Simulation summary

α-cristobalite SiO2(101) with 4.9 single silanols per nm², surface O atom (bonded to H and Si, and to Al of the adsorbate; 0.1 Å above the adsorbate-free surface's top heavy atom) beside intact adsorbed AlMe2(OiPr), coverage 0.61 per nm² / PBEsol ΔSCF on r²SCAN+rVV10 geometries (remark: its lab check passed, but had no case like this) / core-level O 1s binding energy (from the vacuum level of the adsorbate-free surface, calibrated to one measured line) 539.81 eV / core-level O 1s binding-energy shift (relative to the substrate's own line) 1.87 eV